| compound | case | theory | remark | infrared intensity (per cell, field normal to the surface) [km/mol] |
|---|---|---|---|---|
| (2×1)-reconstructed Si(100) surface with each dimer atom capped by a single H | band of the Hf-N stretch of N bonded to two C and Hf (mixed with the rock of CH3 bonded to C; skeletal bend at N bonded to two C and Hf; 3 modes per cell) at the reacting site after the step Si-H* + Hf(NEtMe)4 → Si-Hf(NEtMe)3* + HNEtMe, 1.2 nm² cell | r²SCAN+rVV10 | not checked against measurements; this method's intensities are noisy on Si and Ge, and weak ones by twofold or more; the product may have lower forms | 2.7 |
| NH₂-terminated α-cristobalite SiO₂(101) (4.9 NH₂/nm²) | band of the wag of NH2 bonded to Hf and Si (the lower in wavenumber of 2 such; one mode per cell) at the reacting site after the step N-H* + HfCl4 → N-HfCl3* + HCl, 1.6 nm² cell | rev-vdW-DF2 | not checked against measurements; one of several forms of this termination; the product may have lower forms | 6.0 |